Within r2SCAN, W2MoCr (space group P4/mmm) is found to have a magnitude of the Cr spin magnetic moment with spin-orbit coupling of 0.17 μ_B and a total ms (with SOC) of 0.10 μB per formula unit.
Within r2SCAN, KNa2GaO3 (space group Pnma) is found to have an electron effective mass along [010] of 0.38 m_0, an electron effective mass along c of 0.40 m_0 and an electron effective mass along [100] of 0.42 m_0.